[PBEsol + spin-orbit coupling + Landauer transport] bcc W(110) / 7 atomic planes of N-terminated rock-salt TiN(111) / fcc Cu(111) junction, written from the bottom layer up, lattice-matched with 10:9:12 surface cells, strains up to 2.2%, close-packed rows misoriented by 0° at the lower interface and 29° at the upper (remark: the same calculation in r2SCAN missed its lab check on sharp joins of pure metals; an idealized interface): resistance-area product = 9.63 fΩ m², average electron reflection coefficient, incident from the bottom W = 88.1 %, mean electron reflectivity seen from the upper Cu = 91.6 %, G/A (Landauer) = 0.09332 ×10¹⁵ S/m²
[r2SCAN+rVV10] Si(001)-(2×1):H surface, band of the rock of SiH2 bonded to two Si (the higher in wavenumber of 2 such; one mode per cell) at the reacting site before the step H* + H* → H2(g) (with both atoms from the first of two neighbouring top atoms that aren't dimerised (SiH-H and SiH-H); each site atom also has an outer H), cell covering 2.4 square nanometres (remark: not checked against measurements; this method's intensities are noisy on Si and Ge, and weak ones by twofold or more; less sure, as it couples to atoms that were held): IR intensity per cell from the dynamic dipole normal to the surface = 0.3 km/mol
[RPBE//rev-vdW-DF2] adsorbed SiBr₄ on Si-terminated NbSi₂(101̄2) (remark: the same calculation in rev-vdW-DF2 missed its lab check): chemisorption or physisorption energy (negative if bound) = 0.27 eV, energy of formation from HBr(g), SiH₄(g) and H₂(g) = -2.37 eV
[r2SCAN-D4//PBE0-D3(BJ)] gas-phase reaction Rh(Me-amd)(CO)2 + NH3 → Rh(NH2)(CO)2 + HMe-amd, Me-amd: N,N'-dimethylacetamidinato (remark: not checked against measurements): molar enthalpy of reaction, Δ_rH_m, at 298 K = 125.4 kJ mol⁻¹
[harmonic transition-state theory on rev-vdW-DF2] reaction Rh(cyclo[CH2CHCHCHCHCH])(MeCp)* → Rh(MeCp)* + cyclo[CH2CHCHCHCHCH]* on Rh(111) (remark: this method missed its lab check on barriers; the barrier may be too low, as DFT didn't follow the whole path; the barrier may be far too high, as the path may not begin at the reactant's lowest pose): log₁₀ of the forward rate constant k_f (s⁻¹) at 200 °C = 6.3, log₁₀ of the forward rate constant k_f (s⁻¹) at 300 °C = 7.5, log₁₀ of the forward rate constant k_f (s⁻¹) at 400 °C = 8.3, log10 of the reverse rate constant in s⁻¹ at 300 °C, per site at unit coverages = 3.3
[transition-state theory on optB88-vdW//r2SCAN+rVV10] clean ruthenium (0001) surface, NH3 adsorbed, cell footprint 1.01 nm² (remark: not checked against measurements): Arrhenius activation energy for molecular desorption (250 °C) = 1.03 eV, log10(k_des/s⁻¹) for molecular desorption at 150 °C = 3.2, log10(k_des/s⁻¹) for molecular desorption at 250 °C = 5.6, log10(k_des/s⁻¹) for molecular desorption at 350 °C = 7.1, log10(k_des/s⁻¹) for molecular desorption at 450 °C = 8.3
[r2SCAN on HSE06 geometries] InGaZnO₄ in P2/m, vacancy–Al defect pair (Vac(Zn)–Al(Zn)), Ga and Zn ordered in rows, charge 0, spin 1/2, about C1 symmetry, nucleus: Al with 5 O at 1.81 to 1.98 Å, part of the defect, 4.08 Å from the atom with the most spin (remark: this charge is never the stable one): ²⁷Al nuclear quadrupole coupling constant (NQCC) = 3.36 MHz, net spin within the atom's Voronoi cell = 0.000 electrons
[harmonic transition-state theory on optB88-vdW//rev-vdW-DF2] reaction (Cp)* → cyclo[CCHCHCHCH]* + H* on Al-terminated θ-CuAl2(001) (remark: the same calculation in rev-vdW-DF2 missed its lab check on barriers; a much lower path may exist): log₁₀ of the forward rate constant k_f (s⁻¹) at 200 °C = -0.6, log₁₀ of the forward rate constant k_f (s⁻¹) at 300 °C = 1.6, log₁₀ of the forward rate constant k_f (s⁻¹) at 400 °C = 3.1, log10 of the reverse rate constant in s⁻¹ at 300 °C, per site at unit coverages = 0.7